Simulation summary

Calculations on the (101) surface of LaZnPO (P4/nmm) (10.9 Å film) with AM05 yield an electron affinity of 1.6 eV. Calculations on a PtMnF$_6$(10-10) slab (R-3, #148) (7.6 Å thick layer) with r2SCAN (remark: not the ground state) yield a maximum local spin moment of 4.142 Bohr magnetons. Calculations on a neutral Ti interstitial in Ti2Pd2InSb (Fdd2) (24-atom cell, from the pure elements) with PET-OMat-S (machine-learned potential) yield an energy of formation of 0.4 eV. With HSE06, we obtain for the neutral Ga$_\text{P}$ defect (site 6 of 6) in Al$_2$Ga$_2$P$_3$As (P1, #1) (32 atoms per supercell, pure elements as reference) (remark: doubtful: it includes the strain energy of another functional's geometry) an energy of formation of 4.0 eV. With LDA+U, we obtain for the O$_\text{F}$ defect in CuSrLiF$_6$ (P312, #149) (on 1 of 18 sublattice sites) a theoretical largest gap near E$_F$ of 4.359 eV and a theoretical occupied-unoccupied gap of 0.333 eV. Calculations on the neutral V$_\text{Ge}$ defect (next to 1 Ge, 3 Pd and 5 Zr) in PdZr$_2$Ge$_2$ (C2/m, #12) (30 atoms per supercell, pure elements as reference) with PBEsol yield an energy of formation of 2.0 eV. With HISS, we obtain for a neutral Bi vacancy (site 2 of 2) in CsRbMg2Bi2 (P4mm) (48-atom cell) (remark: doubtful) a theoretical largest gap near E$_F$ of 0.990 eV and a total spin magnetic moment of the cell of 1 Bohr magnetons. Calculations on Hf substituting for Ta (site 3 of 4) in Ta4NbN5 (Cm) (1 in 12) with r2SCAN (remark: doubtful) yield a substitution energy E$_{sub}$ of -0.1 eV. Calculations on a Ti$_2$Ba$_3$O$_6$(101) slab (I4/mmm, #139) (11.7 Å thick layer) with HSEsol yield a theoretical bandgap energy of 0.0 eV. With HSE06, we obtain for the Cu$_\text{Ti}$ defect (site 2 of 2) in Ni3Ti-type Pt$_3$Ti (on 1 of 8 sublattice sites) a density of electronic states g(E) within roughly 0.4 eV on either side of the Fermi level of 0.394 states/eV per atom. Calculations on the Fe$_\text{Cu}$ defect in CuV$_5$ (C2/m, #12) (on 1 of 4 sublattice sites) with r2SCAN yield a lattice parameter a of 4.216 angstrom, a lattice constant b of 12.18 angstrom, a c lattice constant of 3.004 angstrom, an average of the 14 shortest interatomic distances from the doping site of 2.701 angstrom and a relative variation of the volume per atom of -0.836 %. With r2SCAN, we obtain for PbSr$_2$S$_3$ (C2/c, #15) a hole effective mass (harmonic mean over directions) of 1.100 m0 and a median optical excitation energy of 5.097 eV. With M08-HX, we obtain for Ga4Al2AsSb5 (P1) a theoretical largest gap near E$_F$ of 2.755 eV and a theoretical occupied-unoccupied gap of 2.755 eV. Calculations on the neutral V$_\text{Sr}$ defect (next to 4 Ge, 4 Mg and 1 Si) in Mg$_2$Sr$_2$SiGe (P4mm, #99) (24 atoms per supercell, pure elements as reference) with MACE-MPA-0 (machine-learned potential) yield an energy of formation of 2.2 eV. With MS-PBEl, we obtain for the (10-10) surface of Mg2LaAu4Zn (R-3m) (6.5 Å film) a density of electronic states g(E) within roughly 0.2 eV on either side of the Fermi level of 0.393 states/eV per atom. With r2SCAN, we obtain for SnMg$_4$TeSe$_4$ (Cm, #8) (remark: doubtful: the cell and its end members may not have kept one structure) a ΔH$_{mix}$ relative to Mg$_4$SnTe$_5$ (Imm2) and Mg$_4$SnSe$_5$ (Imm2) of 6.957 meV per atom. With r2SCAN, we obtain for the (110) surface of MnNiSn (F-43m) (8.2 Å film) a surface energy per unit area of 1.3 J/m^2. With r2SCAN, we obtain for the neutral N$_\text{i}$ defect in BiAgPd$_6$ (P4/mmm, #123) (32 atoms per supercell) a maximum host-atom displacement of 0.180 angstrom. Calculations on Te substituting for P (site 2 of 5) in In6P5As (Pm) (1 in 10) with vdW-DF3-opt2 (remark: doubtful: it includes the strain energy of another functional's geometry) yield a substitution energy E$_{sub}$ of 0.5 eV. Calculations on the Ta$_\text{V}$ defect in RhIr$_6$V (P4/mmm, #123) (on 1 of 4 sublattice sites) with PBEsol yield a substitution energy E$_{sub}$ of -0.4 eV. Calculations on the neutral Co$_\text{Mg}$ defect in AlCo$_2$Ir$_2$Ti$_2$Mg (P-4m2, #115) (32 atoms per supercell) with PBEsol yield a density of electronic states g(E) within roughly 0.4 eV on either side of the Fermi level of 0.556 states/eV per atom, a near-E$_F$ spin polarization of 12.07 %, a total spin magnetic moment of the cell of 6.943 Bohr magnetons and a maximum local spin moment of 1.706 Bohr magnetons. Calculations on Zn$_3$Cd$_5$Se$_6$Te$_2$ (R3m, #160) with r2SCAN yield a lattice parameter a of 4.275 angstrom and a c lattice constant of 84.84 angstrom. With GAM, we obtain for Ga$_2$In$_4$As$_3$Sb$_3$ (Pm, #6) a density of electronic states g(E) within roughly 0.4 eV on either side of the Fermi level of 0.068 states/eV per atom. Calculations on a ZnMo$_2$(10-10) slab (P-3m1, #164) (19.1 Å thick layer) with r2SCAN+D3(BJ) yield a surface energy per unit area of 3.7 J/m^2.